According to r2SCAN+rVV10, a free-standing (100) film of 8 cation layers cut from tetragonal (P42/nmc) HfO2 (indexed on a 3.6 × 3.6 × 5.2 Å cell, with 1 × (O added as a peroxide) on each face per 37 Å² cell) (remark: the same calculation in HSE06 missed its lab check; it may have no barrier to the lower form; only metastable; the k-mesh can miss a band edge) has an average bulk-referenced IP of the two surfaces of 7.07 eV.
According to PBEsol ΔSCF on r2SCAN+rVV10 geometries, a B atom (in BCl; bonded to Cl, and to 4 Mo of the surface) of reacted BCl3 (split into BCl (on Mo) and 2 × Cl (on Mo)) on Mo(110) (clean surface) (adsorbate coverage of 0.89 per nm²) (remark: not checked against measurements; other products may be lower) has a shift in B 1s core ionisation energy (binding energy plus adsorbate-free surface work function) relative to boron attached to 3 Cl in BCl<sub>3</sub> gas of -6.39 eV.
At the PBE0-D3(BJ)//ωB97X-D3(BJ) level, the gas-phase dissociation ScCl3(NHMe2) → ScCl2(NHMe2) + Cl (remark: not checked against measurements) shows an energy required to break the bond at T = 0 K of 5.31 eV.
According to r2SCAN+rVV10, HF on fluorinated α-Al<sub>2</sub>O<sub>3</sub>(1-102) with a terminal F coverage of 8.2 nm⁻² and a bridging F coverage of 8.2 nm⁻² (not dissociated, surface concentration 0.82E14 cm-2) (remark: not checked against measurements; partly dissociated, with a bond stretched by over 18%; the surface is metastable, as it has a lower form; a bond of the surface opens) has a binding energy to the surface (negative if bound) of -1.49 eV.
According to r2SCAN on r2SCAN+rVV10 geometries, one HF molecule in non-crystalline SiOCN with 11 atom % H (represented by Si<sub>40</sub>O<sub>40</sub>N<sub>18</sub>C<sub>10</sub>H<sub>14</sub>) (at one cell's limiting aperture, a ring window of 7 Si, 2 N and 5 O atoms, centered 1.57 Å from the closest atom of the undeformed glass, nearest contact H–O 1.43 Å) (remark: not checked against measurements; the glass is a bond-switching model; for the intact gas, which may also react with the glass) has a permeation barrier (highest point on the lowest-barrier path through the glass, relative to the free gas) of 0.98 eV and an activation energy for diffusion, from the most stable site to the top of the easiest path through the glass of 1.49 eV.
According to r2SCAN+rVV10//rev-vdW-DF2, the reaction Rh(hfac)(CO)2* + O* → Rh(CO)2* + CF3C(O)2CHC(CF3)O* on Rh(211) (hfac: hexafluoroacetylacetonate) (remark: this method puts whole depositions too far uphill; the slab's lower magnetic state isn't used) has a ΔE of reaction with adsorbates at infinite separation of 0.09 eV.
According to ωB97M-V/SMD//B3LYP-D4, the second intermediate in the aqueous cleavage of the Si-H bond of Si(SiH3)(NH2)(OH)-H (a cluster model of silicon with nitrogen) by HF2⁻ (3 further explicit waters, etchant at 1 mol/L, associative path; at this point: adduct) has a Wiberg bond order (WBO) of the silicon–hydrogen bond to the leaving group of 0.78, an IAO charge on the central Si atom of 1.28 e, a leaving H atom charge (IAO) of -0.29 e and a Wiberg bond index of the newly formed Si–F bond of 0.43.
According to harmonic transition-state theory on rev-vdW-DF2, the reaction CH<sub>2</sub>C(O)CHC(CH)O* + O* → CH<sub>2</sub>C(O)CHC(C)O* + OH* on the Ru(0001) surface (remark: this method missed its lab check on barriers) has a 200 °C forward rate constant per site at unit coverages, log10(k/s⁻¹) of -1.6, a 300 °C forward rate constant per site at unit coverages, log10(k/s⁻¹) of 1.0, a 400 °C forward rate constant per site at unit coverages, log10(k/s⁻¹) of 2.8 and a common logarithm of the rate constant of the back reaction in s⁻¹ per site, at 300 °C and unit coverages of 5.2.
According to r2SCAN-D4//ωB97X-D3(BJ), the bimolecular gas-phase insertion step SiH<sub>2</sub> + Ta(CH<sub>3</sub>)<sub>3</sub>Cl<sub>2</sub> → Ta(SiH<sub>2</sub>CH<sub>3</sub>)(CH<sub>3</sub>)<sub>2</sub>Cl<sub>2</sub> (remark: the same calculation in ωB97M-V missed its lab check on activation energies; a lower saddle may exist) has a ΔH‡(298 K) relative to separated reactants on the singlet surface of 8.2 kJ mol⁻¹.
According to rev-vdW-DF2, Ni-terminated δ-Ni<sub>2</sub>Si(100) with Cl substituted for one first-layer Ni atom (lattice parameters b < a < c, Cl moves off the lattice site on relaxation) (remark: this method missed its lab check on pure metals; the clean slab may be magnetic; metastable, as the impurity lies lower away from the site) has a formation energy of substitutional Cl on the Ni site, with μ_Cl from gas-phase HCl − ½ H<sub>2</sub> and μ_Ni from ferromagnetic bulk Ni of -0.56 eV.
According to ωB97M-V//ωB97X-D3(BJ), gaseous RuCp(allyl)(CO) (name: (allyl)(carbonyl)(cyclopentadienyl)ruthenium) has a Ru 4d character of the vertically ionized orbital of 83 %, a C 2p character of the vertically ionized orbital of 11 % and a hole-orbital RMS radius (vertical ionisation) of 1.3 angstrom.
At the DFT-LDA level, a coherent, periodic (110) multilayer of perovskite-phase SrTiO<sub>3</sub> and SrZrO<sub>3</sub> (period of 1 + 1 cation layers, stress-free P21 structure, a ≤ b in pseudocubic notation) (remark: not checked against measurements) shows a unit cell parameter a of 3.943 angstrom, a b of 3.950 angstrom, a c-axis lattice constant of 4.018 angstrom, a V/f.u. of 62.58 Å³ and a ⟨B–X–B⟩ angle (B = octahedral cation, X = bridging anion) of 159.9 deg.